Computed values

Compound; Space group; Case; Method; Remark; Result
ZrN; Fm-3m; dissolved Be, rich limits set by the pure elements or spontaneous vacancies, ignoring other compounds; r2SCAN; this method missed its lab check; "equilibrium activation energy for diffusion by the Zr vacancy mechanism, relative to its most stable site (Zr-rich limit) 6.30 eV; equilibrium activation energy for diffusion by the N vacancy mechanism, relative to its most stable site (Zr-rich limit) 3.38 eV; equilibrium activation energy for diffusion by the Zr vacancy mechanism, relative to its most stable site (N-rich limit) 2.87 eV; equilibrium activation energy for diffusion by the N vacancy mechanism, relative to its most stable site (N-rich limit) 8.82 eV"
ZrC (zirconium monocarbide); Fm-3m, #225; Ge in solid solution, rich limits from the elemental reference phases or the onset of spontaneous vacancy formation, neglecting secondary compound phases; RPBE on r2SCAN geometries; "the same calculation in r2SCAN missed its lab check; this route is in doubt"; "equilibrium activation energy for diffusion by the Zr vacancy mechanism, relative to its most stable site (Zr-rich limit) 11.94 eV; equilibrium activation energy for diffusion by the Zr vacancy mechanism, relative to its most stable site (C-rich limit) 9.31 eV"
ZrSi2 (zirconium disilicide); Cmcm, #63; Mn in solid solution, rich limits from the elemental reference phases or the onset of spontaneous vacancy formation, neglecting secondary compound phases; RPBE on r2SCAN geometries; the same calculation in r2SCAN missed its lab check; "equilibrium activation energy for diffusion by the Zr vacancy mechanism, relative to its most stable site (Zr-rich limit) 9.52 eV; equilibrium activation energy for diffusion by the Zr vacancy mechanism, relative to its most stable site (Si-rich limit) 6.20 eV"